Calculated properties

Mg<sub>3</sub>Ga<sub>4</sub>Se<sub>4</sub>S<sub>5</sub> (#164) by r2SCAN+rVV10 (remark: or more) -> largest principal effective mass of holes 50 m_0
SrCaSi (Pnma) by r2SCAN+rVV10 -> largest principal effective mass of holes 4.66 m_0, splitting between the top two valence bands at the VBM 0.16 eV, smallest splitting between the lowest and next conduction bands near the conduction band minimum 0.69 eV, smallest energy separation to the next band among states near the valence band maximum 0.00 eV, larger of the average electron and hole effective masses 0.75 m_0, contrast between the preferred directions of electrons and holes 13.6
CaSnI<sub>4</sub> (#25) by r2SCAN -> largest principal effective mass of holes 0.97 m_0, splitting between the top two valence bands at the VBM 0.87 eV, smallest splitting between the lowest and next conduction bands near the conduction band minimum 1.24 eV, smallest energy separation to the next band among states near the valence band maximum 0.71 eV, avg. in-plane m<sub>h</sub>* from r2SCAN 0.56 m_0
TlCuO (#119) by r2SCAN -> largest principal effective mass of holes 3.614 m_0, splitting between the top two valence bands at the VBM 0.00 eV, larger of the average electron and hole effective masses 1.95 m_0
MgGeN<sub>2</sub> (#26) by r2SCAN -> largest principal effective mass of holes 21.97 m_0, splitting between the top two valence bands at the VBM 0.07 eV, smallest splitting between the lowest and next conduction bands near the conduction band minimum 1.80 eV, smallest energy separation to the next band among states near the valence band maximum 0.00 eV
Sr<sub>2</sub>GeO<sub>4</sub> (#70) by r2SCAN -> largest principal effective mass of holes 3.47 m_0, splitting between the top two valence bands at the VBM 0.22 eV, smallest splitting between the lowest and next conduction bands near the conduction band minimum 1.48 eV, smallest energy separation to the next band among states near the valence band maximum 0.00 eV
Ga2GeTe (P-4m2) by r2SCAN -> largest principal effective mass of holes 0.39 m_0, hole density-of-states effective mass 0.80 m_0, splitting between the top two valence bands at the VBM 0.00 eV, smallest energy separation to the next band among states near the valence band maximum 0.00 eV, larger of the average electron and hole effective masses 0.35 m_0
Nb<sub>3</sub>TeI<sub>7</sub> (#156) by r2SCAN+rVV10 -> largest principal effective mass of holes 5.27 m_0, splitting between the top two valence bands at the VBM 0.00 eV, smallest splitting between the lowest and next conduction bands near the conduction band minimum 0.79 eV, smallest energy separation to the next band among states near the valence band maximum 0.00 eV, mean in-plane effective mass of electrons m<sub>e</sub>* 2.07 m_0
Ag<sub>2</sub>CdGeSe<sub>4</sub> (#82) by r2SCAN+rVV10 -> largest principal effective mass of holes 0.91 m_0, splitting between the top two valence bands at the VBM 0.11 eV, smallest splitting between the lowest and next conduction bands near the conduction band minimum 2.04 eV, smallest energy separation to the next band among states near the valence band maximum 0.05 eV, larger of the average electron and hole effective masses 0.85 m_0
Sb<sub>2</sub>(AsO<sub>4</sub>)(PO<sub>4</sub>) (#11) by r2SCAN -> largest principal effective mass of holes 5.56 m_0, splitting between the top two valence bands at the VBM 0.02 eV, smallest splitting between the lowest and next conduction bands near the conduction band minimum 0.00 eV, smallest energy separation to the next band among states near the valence band maximum 0.00 eV, splitting between the spin-up and spin-down conduction band minima 0.00 eV, splitting between the spin-up and spin-down valence band maxima 0.00 eV
Mg2InO2(BO3) (Pbam) by r2SCAN -> largest principal effective mass of holes 5.20 m_0, splitting between the top two valence bands at the VBM 0.12 eV, smallest splitting between the lowest and next conduction bands near the conduction band minimum 1.00 eV, smallest energy separation to the next band among states near the valence band maximum 0.00 eV, splitting between the spin-up and spin-down conduction band minima 0.00 eV, splitting between the spin-up and spin-down valence band maxima 0.00 eV
ReAlSi (#12) by r2SCAN+rVV10 -> largest principal effective mass of holes 15.9 m_0, splitting between the top two valence bands at the VBM 0.95 eV, smallest splitting between the lowest and next conduction bands near the conduction band minimum 1.32 eV, smallest energy separation to the next band among states near the valence band maximum 0.80 eV, larger of the average electron and hole effective masses 0.46 m_0, contrast between the preferred directions of electrons and holes 32.8
Zn<sub>2</sub>P<sub>2</sub>Se<sub>6</sub> (#163) by r2SCAN+rVV10 (remark: or more) -> largest principal effective mass of holes 50 m_0
SrPbS<sub>2</sub> (#123) by r2SCAN -> largest principal effective mass of holes 0.19 m_0, splitting between the top two valence bands at the VBM 1.66 eV, smallest splitting between the lowest and next conduction bands near the conduction band minimum 0.38 eV, smallest energy separation to the next band among states near the valence band maximum 1.56 eV, average effective mass of the heavier carrier (r2SCAN) 0.20 m_0
MgGa<sub>2</sub>Te<sub>2</sub>S<sub>2</sub> (#166) by r2SCAN+rVV10 -> largest principal effective mass of holes 2.17 m_0, splitting between the top two valence bands at the VBM 0.00 eV, smallest splitting between the lowest and next conduction bands near the conduction band minimum 0.55 eV, smallest energy separation to the next band among states near the valence band maximum 0.00 eV, N<sub>v</sub>*K* (electrons) 8.0
MgAlCrO4 (Imma) by r2SCAN+U (remark: or more) -> largest principal effective mass of holes 50 m_0